First-principles data

sphalerite (ZnS), vacancy–Ag complex (V_S–Ag_Zn), in its lowest form at each charge by DFT-HSE06 (remark: not checked against measurements) => relaxation volume (charge +1, Fermi level at the valence band top) 21.8 Å³, relaxation volume (charge +1, Fermi level at the conduction band bottom) 31.9 Å³, slope of the formation energy with tensile biaxial strain in the (001) plane (charge +1, Fermi level at the valence band top) -84 meV/%, slope of the formation energy with tensile strain under uniaxial stress along [110] (charge +1, Fermi level at the valence band top, minimum over orientations) -58 meV/%, slope of the formation energy with tensile strain under uniaxial stress along [110] (charge +1, Fermi level at the valence band top, maximum over orientations) -28 meV/%
gas-phase dissociative ionization e⁻ + Ni(MeCp)F → Ni(MeCp)⁺ + F + 2 e⁻ by CCSD(T)//ωB97X-D3(BJ) (remark: not checked against measurements; a ground state's spin is unsure) => thermochemical threshold energy at 0 K 12.02 eV
hydroxylated (-111) surface of monoclinic HfO2 with 2.3 terminal OH/nm² and 2.3 bridging OH/nm², band of the antisymmetric Hf-O stretch of O bonded to four Hf (one mode per cell) at the reacting site before the step O-H* + O-Hf(OH)3* → (O)2Hf(OH)2* + H2O (earlier: HfCl4 binds at O-H and loses Cl as HCl, then H2O replaces the grafted group's Cl with OH, releasing HCl (three times)), 1.3 nm² cell by rev-vdW-DF2 (remark: such values missed their lab check in r2SCAN+rVV10; less sure, as it couples to atoms that were held) => harmonic wavenumber 521 cm-1
Al2SiO5 in non-crystalline form, one Kr atom, at one cell's lowest site, centred 2.91 Å from the nearest atom of the undisturbed glass, closest contact Kr to O 3.01 Å by rev-vdW-DF2 on r²SCAN+rVV10 geometries (remark: not checked against measurements; a learned potential made the glass) => solution energy (from the free gas, negative if bound) -0.11 eV
Ni-Al compound Ni2Al3 (P-3m1, no. 164), P bound to the Ni vacancy, P next to 8 Al and 3 Ni by DFT-r2SCAN => shortest P-Al distance 2.49 Å, shortest P-Ni distance 2.66 Å, distance of P from the nearest ideal Ni site (a vacated one) 0.03 Å
amorphous In-Zn oxide (In:Zn = 5:1), O atom (bonded to 3 In and 1 Zn; 3.06 Å from the defect) at an O vacancy (charge 0; the missing O was bonded to 2 In and 1 Zn; nearest metals In at 1.2 Å, In at 2.1 Å, Zn at 2.2 Å, Zn at 3.1 Å and In at 3.4 Å) by LAK on r²SCAN geometries (remark: such values missed their lab check; a learned potential made the glass) => quadrupole coupling C_Q of ¹⁷O -1.48 MHz
β-Si3N4 (0001) surface without adsorbates, surface Si atom (bonded to 3 N, and to N of the adsorbate; 0.2 Å below the adsorbate-free surface's top heavy atom) beside reacted SiH3(NMe2) (split into C2H8NSi (on N and Si) and H (on Si)), coverage 0.67 per nm² by r²SCAN ΔSCF on r²SCAN+rVV10 geometries (remark: its lab check passed, but had no case like this; the surface is metastable, as it has a lower form; other products may be lower) => core-level Si 2p3/2 binding energy (from the vacuum level of the adsorbate-free surface, calibrated to one measured line) 107.05 eV, core-level Si 2p3/2 binding-energy shift (relative to the substrate's own line) 0.24 eV, initial-state part of the Si 2p3/2 shift (relative to the substrate's own line) 0.25 eV, final-state (screening) part of the Si 2p3/2 shift (relative to the substrate's own line) -0.01 eV
clean cubic TaN(100) in a distorted geometry, N atom (bonded to 2 C and Hf) of intact adsorbed Hf(NEtMe)4, coverage 0.65 per nm² by r²SCAN ΔSCF on r²SCAN+rVV10 geometries (remark: not checked against measurements; the thin slab distorts; the surface is metastable, as it has a lower form; the slab is probably too thin, so it may be 0.4 eV off; the hole is probably overscreened in this small cell; a charge-transfer final state, so the main line may lie higher) => core-level N 1s binding-energy shift (relative to N bonded to 2 C and Hf in gaseous Hf(NEtMe)4, after adding the adsorbate-free surface's work function) -0.34 eV, final-state (screening) part of the N 1s shift (relative to N bonded to 2 C and Hf in gaseous Hf(NEtMe)4, after adding the adsorbate-free surface's work function) -1.41 eV
As2Se3 (C2/m), Ag on As's site, on the 4i site with 6 Se neighbours at a mean 2.68 Å, with the pure elements as reservoirs by r²SCAN+rVV10 with HSE06 band edges (remark: not checked against measurements) => formation energy with Fermi level in mid gap 0.53 eV, most stable charge with Fermi level in mid gap -2 e
zinc-blende BP (F-43m, no. 216), Ti at an interstitial site, charge +1, 3 unpaired electrons, no free-carrier scattering, 1e20 defects/cm³ by PBEsol (partly with r²SCAN force constants) + T-matrix and Boltzmann transport (remark: the same calculation in r2SCAN missed its lab check on dopants that give free carriers; leaves out scattering by the defect's spin or reorientation) => reduction of the lattice thermal conductivity at 300 K 61 %, added thermal resistivity at 300 K 3.2 m K/kW
β-SiC, Rh dopant on a Si site, 3C polytype, charge 0, spin 1/2, about C3v symmetry, nucleus: Si with 4 C at 1.86 to 1.89 Å, 3.12 Å from the atom with the most spin, mean of 3 alike by DFT-HSE06 (remark: the isotropic part lacks core polarization) => isotropic ²⁹Si hyperfine coupling a -14.4 MHz, axial ²⁹Si hyperfine coupling b (A∥ = a + 2b) -1.35 MHz
α-cristobalite SiO2(101) surface with 4.9 single silanol groups/nm², reaction La-O-H* + InMe3 → La-O-InMe2* + CH4 (next cycle's ligand exchange; following O-H* + LaCp3 → O-La(C5H5)2* + CpH and then O-La(C5H5)2* + H2O → O-La(C5H5)(OH)* + CpH and then O-La(C5H5)(OH)* + H2O → O-La(OH)2* + CpH; the grafted La is bonded to two O and two OH of the surface), 1.63 nm² cell by RPBE//r²SCAN+rVV10 (remark: not checked against measurements; the reference surface relaxed to a lower form; the starting fragment isn't quite the equation's) => adsorption energy before reaction (negative if bound) -0.08 eV, reaction energy (from the separated reactants to the separated products) -1.23 eV, reaction energy (from the separated reactants to the adsorbed products, before desorption) -1.17 eV, desorption energy of the gaseous product -0.06 eV